Computed values

| Compound | Space group | Method | Mean atomic volume [Å^3/atom] |
|---|---|---|---|
| Cu5Ga3O8 | R-3m | r²SCAN | 10.9 |
| orthorhombic LuScO3 (lutetium scandium oxide) | Pnma | HSE | 11.9 |